Simulation summary

With HSE06-D3(BJ)//r²SCAN+rVV10, we obtain for the reaction Hf(NMe2)4 → Hf(NMe2)3* + NMe2* (dissociative adsorption) on bare beta-Ga2O3(010) (slab model with a 1.37 nm² lateral cell) (remark: not checked against measurements) an adsorption energy before reaction (negative if bound) of -5.07 eV, a reaction energy (from the separated reactants to the product) of -6.62 eV and a reaction energy (from the separated reactants to the product, at the best site found) of -6.81 eV.

Calculations on randomly placed Pd atoms on Si sites in PdSi (Pnma) (6.2 per 100 lattice sites, or 12% of the Si sites) with DFT-PBEsol (remark: a cell changed shape, which a film might not allow) yield a density of states at the Fermi level of 0.28 states/(eV atom).

With r²SCAN ΔSCF, we obtain for an In atom (with a share of the trapped electrons; neighbours O at 2.19, 2.20, 2.30, 2.32 and 2.32 Å; nearest metal In at 3.04 Å; 2.42 Å from the defect) at interstitial H (charge -1; as a hydroxyl; nearest metals In at 2.3 Å, Zn at 2.3 Å, In at 2.4 Å, In at 2.5 Å and In at 2.9 Å) in amorphous ternary oxide containing indium and zinc in a mole ratio of 2 to 1 (remark: not checked against measurements; a learned potential made the glass; it may ionize in a larger cell; metals trap two of the electrons, and in HSE06 such forms are almost never as stable as charge +1; includes a lasting rearrangement of the glass; without the cell's charged background, about 0.2 eV higher per unit of positive charge) a core-level In 3d binding-energy shift (relative to its element's mean in the defect-free film) of -0.32 eV.

With LAK, we obtain for Zr5Pd9P7 (Amm2, orthorhombic) (r2SCAN cell and atomic positions, with b > c > a) a mean Fermi velocity of 2.33 ×10⁵ m/s.

Calculations on the F⁻ + SiFI2 dissociation channel of isolated SiF2I2⁻ with ωB97M-V//ωB97X-D3(BJ) (remark: not checked against measurements) yield a dissociation energy at 0 K of 4.49 eV.

Calculations on the Ni + Kr system (two neutral atoms in free space) (lowest-energy electronic solution found) with scalar-relativistic r²SCAN yield a highest occupied orbital energy (2 Å apart) of -3.31 eV, a highest occupied orbital energy (2.2 Å apart) of -4.24 eV, a highest occupied orbital energy (2.4 Å apart) of -4.21 eV, a highest occupied orbital energy (2.6 Å apart) of -4.27 eV and a highest occupied orbital energy (2.8 Å apart) of -4.41 eV.

With RPBE//rev-vdW-DF2, we obtain for the reaction Ti(N(CH3)2)Cl2* → Ti(N(CH3)2)Cl* + Cl* on N/Ti-terminated TiN(100) (remark: this method puts whole depositions too far uphill) a reaction energy (each species adsorbed separately) of 0.53 eV.

Calculations on the elementary step *PO → *O + *P on the Al-terminated (110) surface of Al3Ta with rev-vdW-DF2 (remark: the saddle is mainly another motion than the bond's breaking) yield a O-P distance in the transition state (breaking bond) of 1.71 Å, a magnitude of the transition state's imaginary frequency (rigid slab) of 44 cm-1, a net Bader charge on the adsorbate in the transition state of -1.87 e and a zero-point correction to the forward barrier of -0.02 eV.